Calculated properties

Within HSE06-D3//r2SCAN+rVV10, SiCl4/α-cristobalite SiO2(101) with 4.9 F nm⁻² (coverage 0.61 × 10¹⁴ cm⁻², molecular state) (remark: not checked against measurements) is found to have an Ead (negative values indicate attraction to the surface) of -0.43 eV.